At the hybrid DFT (HSE06) level, a vacancy–S defect pair (V_{Zn}–S_{O}) in wurtzite ZnO (charge +1, spin 1/2, about C1 symmetry, nucleus: Zn with 3 O at 1.92 to 1.93 Å and 1 S at 2.69 Å, 2.69 Å from the atom with the most spin) shows a quadrupole coupling constant of ⁶⁷Zn of 45.6 MHz, a η_Q of 0.12, a Voronoi atomic spin population ρ of 0.060 electrons, a spin-up minus spin-down s occupation in the atom's PAW sphere of 0.002 electrons, a PAW-sphere p spin population of the atom of 0.014 electrons and a d-orbital spin population in the atom's PAW sphere of 0.011 electrons.

At the hybrid DFT (HSE06) level, Zn on Si's site in zinc-blende SiGe (F-43m) (an ordered alloy, charge 0, spin 1, about C3v symmetry, nucleus: Zn with 4 Ge at 2.37 to 2.46 Å, part of the defect, 2.46 Å from the atom with the most spin) (remark: probably depends on the cell's size; rough, as it's sensitive to the k-mesh) shows a quadrupole coupling constant of ⁶⁷Zn of -21.3 MHz and a η_Q of 0.00.

At the PBEsol on HSE06 geometries level, a Zn–Zn defect pair (Zn_{In}–Zn_{In}) in c-In₂O₃ (charge -1, spin 1/2, on the In site with 6 O at a mean 2.18 Å and the In site with 6 O at a mean 2.19 Å, about C1 symmetry, nucleus: Zn with 6 O at 2.07 to 2.25 Å, part of the defect, 2.07 Å from the atom with the most spin) (remark: this charge is never the stable one; the sign means little, as η is near 1) shows a quadrupole coupling constant of ⁶⁷Zn of 4.49 MHz.

At the r²SCAN on HSE06 geometries level, Mn substituting for Ga (Mn_{Ga}) in InGaZnO₄ (#10) (Ga and Zn ordered in rows, charge -1, spin 5/2, about Cs symmetry, nucleus: Zn with 4 O at 1.93 to 2.01 Å, 3.33 Å from the atom with the most spin, mean of 2 alike) (remark: the sign means little, as η is near 1) shows a quadrupole coupling constant of ⁶⁷Zn of -8.51 MHz.